According to DFT (r2SCAN), iridium-193 Mössbauer spectra of Ca8IrPd2 (C2/m, monoclinic) has a Mössbauer quadrupole splitting of iridium of -1.40 mm/s, an EFG tensor eigenvalue Vzz for Ir of -8.90 ×10²¹ V/m² and an EFG asymmetry parameter η at the Ir site of 0.34.
According to DFT (r2SCAN), the 193Ir Mössbauer spectrum of La2Ir2Ag (Immm) has a Mössbauer quadrupole splitting of iridium of 4.75 mm/s, an EFG tensor eigenvalue Vzz for Ir of 28.4 ×10²¹ V/m² and an EFG asymmetry parameter η at the Ir site of 0.73.
According to DFT (r2SCAN), iridium-193 Mössbauer spectra of SrIrAuGa2 (P4/nmm, tetragonal) has a Mössbauer quadrupole splitting of iridium of -1.07 mm/s, an EFG tensor eigenvalue Vzz for Ir of -6.93 ×10²¹ V/m² and an EFG asymmetry parameter η at the Ir site of 0.00.
At the DFT (r2SCAN) level, iridium-193 Mössbauer spectra of YIrO5 (C2/c, monoclinic) shows a Mössbauer quadrupole splitting of iridium of -2.73 mm/s, an EFG tensor eigenvalue Vzz for Ir of -17.6 ×10²¹ V/m² and an EFG asymmetry parameter η at the Ir site of 0.13.
At the DFT (r2SCAN) level, gold-197 Mössbauer spectra of YAuSe2 (Ama2, orthorhombic) shows a Mössbauer quadrupole splitting of gold of -3.24 mm/s, an EFG tensor eigenvalue Vzz for Au of -28.7 ×10²¹ V/m² and an EFG asymmetry parameter η at the Au site of 0.64.
According to DFT (r2SCAN), iridium-193 Mössbauer spectra of Ti4IrS8 (C2/m, monoclinic) has a Mössbauer quadrupole splitting of iridium of -0.64 mm/s, an EFG tensor eigenvalue Vzz for Ir of -3.64 ×10²¹ V/m² and an EFG asymmetry parameter η at the Ir site of 0.95.
According to DFT (r2SCAN), the 193Ir Mössbauer spectrum of Nb5Mo4Ir (P4/mmm) has a Mössbauer quadrupole splitting of iridium of -3.75 mm/s, an EFG tensor eigenvalue Vzz for Ir of -24.3 ×10²¹ V/m² and an EFG asymmetry parameter η at the Ir site of 0.00.
At the DFT (r2SCAN) level, gold-197 Mössbauer spectra of NiCu6Au (P4/mmm, tetragonal) shows a Mössbauer quadrupole splitting of gold of -0.17 mm/s, an EFG tensor eigenvalue Vzz for Au of -1.64 ×10²¹ V/m² and an EFG asymmetry parameter η at the Au site of 0.00.
At the DFT (r2SCAN) level, iridium-193 Mössbauer spectra of Ca2IrZn (Amm2, orthorhombic) shows a Mössbauer quadrupole splitting of iridium of 1.29 mm/s, an EFG tensor eigenvalue Vzz for Ir of 8.16 ×10²¹ V/m² and an EFG asymmetry parameter η at the Ir site of 0.40.
According to DFT (r2SCAN), iridium-193 Mössbauer spectra of Zr2IrAs (P2_1/m, monoclinic) has a Mössbauer quadrupole splitting of iridium of -2.69 mm/s, an EFG tensor eigenvalue Vzz for Ir of -16.2 ×10²¹ V/m² and an EFG asymmetry parameter η at the Ir site of 0.70.
At the DFT (r2SCAN) level, gold-197 Mössbauer spectra of Ti2AuSi2 (P4/mbm, tetragonal) shows a Mössbauer quadrupole splitting of gold of -0.46 mm/s, an EFG tensor eigenvalue Vzz for Au of -4.36 ×10²¹ V/m² and an EFG asymmetry parameter η at the Au site of 0.00.
At the DFT (r2SCAN) level, iridium-193 Mössbauer spectra of Nb2Fe3Ir (R-3m, rhombohedral) shows a Mössbauer quadrupole splitting of iridium of -0.94 mm/s, an EFG tensor eigenvalue Vzz for Ir of -6.12 ×10²¹ V/m² and an EFG asymmetry parameter η at the Ir site of 0.00.